When monoclinic TaNb2Ni2Al7 in Cm is calculated with r2SCAN meta-GGA, the enthalpy of formation is -0.3 eV atom⁻¹.
We ran OFR2 on full-Heusler MnPd2Sn and found that its enthalpy of formation is -0.4 eV atom⁻¹.
When Fe3GaGe2 in P6/mmm is calculated with DFT (PBEsol), the enthalpy of formation is -0.2 eV atom⁻¹.
We ran MACE-MPA-0 (machine-learned potential) on orthorhombic Mo4SiGe in Pmc21 and found that its enthalpy of formation is -0.1 eV atom⁻¹.
We ran r2SCAN meta-GGA on MoCu12 in Im-3 and found that its enthalpy of formation is 0.3 eV atom⁻¹.
We ran PET-OMat-S (machine-learned potential) on trigonal VHf3S4Te4 in P3m1 (remark: doubtful: it includes the strain energy of another functional's geometry) and found that its enthalpy of formation is -1.1 eV atom⁻¹.
We ran MACE-MPA-0 (machine-learned potential) on Sn3Ge5S8 in Cm (Cm order with 12% unlike pairs) and found that its enthalpy of formation is -0.3 eV atom⁻¹.
We ran DFT (PBEsol) on hexagonal Ti4AuAsP2 in P-6m2 and found that its enthalpy of formation is -1.0 eV atom⁻¹.
We ran DFT (PBEsol) on Ta5Cr4 in I4/mmm and found that its enthalpy of formation is 0.0 eV atom⁻¹.
When Mg3Cd3Se2Te4 in P3m1 is calculated with DFT (PBEsol), the enthalpy of formation is -0.7 eV atom⁻¹.
We ran PET-OMat-S (machine-learned potential) on orthorhombic Pt7Ni5 in Pmm2 and found that its enthalpy of formation is -0.1 eV atom⁻¹.
When orthorhombic Ta4ReWMnV in Pmm2 is calculated with PET-OMat-S (machine-learned potential), the enthalpy of formation is -0.2 eV atom⁻¹.
When orthorhombic CeNiAlSn3 in Cmcm is calculated with HSE06 hybrid DFT, the enthalpy of formation is -0.4 eV atom⁻¹.
When orthorhombic NiAg5 in Cmmm is calculated with DFT (PBEsol), the enthalpy of formation is 0.1 eV atom⁻¹.
When tetragonal MnFe8Co3Pd4 in P4mm is calculated with MACE-MPA-0 (machine-learned potential), the enthalpy of formation is 0.0 eV atom⁻¹.
When a sheet of SnInScTe4 is calculated with HSE06 hybrid DFT (remark: doubtful: it includes the strain energy of another functional's geometry), the enthalpy of formation is -0.7 eV atom⁻¹.